Simulation summary

AgAuYTlO4 [P3m1], superlattice, 1/1 stacking | SevenNet-0 (machine-learned potential) | bulk modulus B0 93 GPa
AlGaP2 [P-4m2], superlattice, 2/2 stacking | PBE | bulk modulus B0 80 GPa
Cd4Zn2Se3S3 [Pc], superlattice, 2/2 stacking | PET-OMAD-S (machine-learned potential) | bulk modulus B0 58 GPa
Ru4Ir2CoNi [P4/mmm], superlattice, 1/1 stacking | MACE-MPA-0 (machine-learned potential) | bulk modulus B0 314 GPa